crystal	symmetry	system	functional	remark	result	lab value
RbHgZnF6	F-43m, no. 216	-	r2SCAN	-	volume 16.1 Å3/atom	-
Ba2CrOsO6	Fm-3m	-	r2SCAN	-	density ρ 8.03 g/cc; energy above the convex hull of competing phases 22 meV/atom; E_coh per atom 5.66 eV per atom	-
ordered Cd0.5Zn0.5Sb	Pca21, no. 29	temperature: 600, bands: hse06, carriers: holes, doping: 19	r2SCAN's bands fitted to HSE06's (with spin-orbit coupling)	-	bandgap of the input band structure (HSE06 with SOC) 0.38 eV	-
CuAlGe2As4	I-4, no. 82	-	r2SCAN	-	shear elastic modulus 45 GPa; Young's modulus E 112 GPa	-
cubic perovskite BaSiO3	Pm-3m	-	r2SCAN	-	volume 10.9 Å3/atom	-
Cu3In	Pmmn	-	r2SCAN+rVV10, from the Fermi surface	-	mean intraband plasma frequency 8.21 eV	-
(100)-oriented Si16BC14N surface	Pmm2, no. 25	-	r2SCAN	-	electron work function 4.95 eV	-
Dy4VMn3B16	Pm, no. 6	-	r2SCAN	4f moments left out; the magnetic order is undecided	net spin moment 0.00 μB/atom	-
NaLiCu2H4	I-42m, no. 121	-	HSE06	-	volume 9.9 Å3/atom	-
(010)-oriented NaAg3Bi2Ni4V6O24 surface	C2/c, no. 15	-	r2SCAN+U	may be polar	γ_surf 0.86 J/m²	-
triclinic tungsten trioxide	-	-	r2SCANh	-	calculated direct band gap 2.86 eV; calculated energy gap including spin-orbit interaction 2.80 eV; density ρ 7.21 g/cc	band gap = 2.6 eV (δ (triclinic), before transition to ε phase near -40 C), density = 7.16 g/cm³ (triclinic)
IrPTe	Pbca, no. 61	-	Boltzmann equation in r2SCAN	-	coherence fraction κC/(κP + κC) at room temperature from r2SCAN BTE calculations 0.00 %; anisotropy factor κ_lat(max)/κ_lat(min) at room temperature from the BTE with the r2SCAN meta-GGA 1.75; lowest directional κL at room temperature (r2SCAN, phonon BTE) 16.97 W m⁻¹ K⁻¹; mean relative phonon linewidth at room temperature (BTE, r2SCAN) 0.20 %; average lattice thermal conductivity at room temperature (r2SCAN) 24.7 W m⁻¹ K⁻¹	-
rock-salt LaP	Fm-3m	temperature: 300	r2SCAN	-	r2SCAN-BTE phonon thermal conductivity at room temperature, maximised over all directions 13.27 W m⁻¹ K⁻¹; mean κ_lat at room temperature with no phonon–isotope scattering (r2SCAN phonon BTE) 13.27 W m⁻¹ K⁻¹; proportion of heat-carrying phonon scattering due to four-phonon interactions in an r2SCAN BTE calculation at room temperature 8.0 %; MFP below which phonons contribute 50% of κ_lat at room temperature (r²SCAN, BTE) 75.4 nm; κ_lat along the a axis at room temperature from the phonon Boltzmann equation in r2SCAN 13.27 W m⁻¹ K⁻¹; component of the lattice thermal conductivity tensor along b at room temperature (DFT-r2SCAN, BTE) 13.27 W m⁻¹ K⁻¹	-
Bi2GaO5	C2/c, no. 15	-	r2SCAN+rVV10	-	net spin moment 0.00 μB/atom	-
Tc3N	P63/mmc, no. 194	-	r2SCAN	-	density ρ 10.73 g/cc; E_coh per atom 6.00 eV per atom; DOS at the Fermi level 0.495 per eV per atom	-
1T-HfS2	P-3m1	carriers: electrons	PBEsol, with HSE06's band energies	not converged	mobility of electrons along the most favourable axis, calculated with full matrix elements 51 cm²/(V s); electron mobility perpendicular to the c axis 51 cm²/(V s)	-
HfSnO4	P-421m	-	r2SCAN	-	net spin moment 0.00 μB/atom	-
(11-22)-oriented BaNi3Ge2 surface	P63/mmc, no. 194	NM calculation	r2SCAN	-	γ_surf 1.11 J/m²	-
(20-21)-oriented Ti3Si surface	P63/mmc, no. 194	-	r2SCAN	-	electron work function 4.09 eV	-
chalcopyrite cadmium germanium arsenide	-	-	r2SCAN+rVV10	-	density ρ 5.58 g/cc; energy above the convex hull of competing phases -15 meV/atom; E_coh per atom 3.01 eV per atom	density = 5.6 g/cm³ (crystalline state)
Zr3RuOs2	P-3m1, no. 164	-	r2SCAN	-	volume 17.5 Å3/atom	-
(102)-oriented HfNb2Sn surface	P42/mmc, no. 131	-	PBEsol	-	electron work function 4.14 eV	-
(112)-oriented HfTa4As5 surface	I41, no. 80	-	r2SCAN+rVV10	-	γ_surf 2.09 J/m²	-
HgAl2SiSb4	I-42m, no. 121	temperature: 600, bands: hse06, carriers: electrons, doping: 19	strained cells' levels (r2SCAN, without spin-orbit coupling)	-	electron deformation potential 3.2 eV	-